formula & space group & case & functional & remark & phonon frequency at 50% cumulative lattice thermal conductivity [THz] & phonon mean free path at 50% cumulative thermal conductivity [nm] \\
\hline
ZnInGaO4 & R3m & Ti on Zn's site, ordered model, charge +2, no free-carrier scattering, 1e20 defects/cm³, 300 K, relaxation-time approximation & r²SCAN + T-matrix and Boltzmann transport & this method missed its lab check on dopants that give free carriers; the defect's scattering is probably a little low; the real, disordered material conducts heat much less well & 1.5 & 230 \\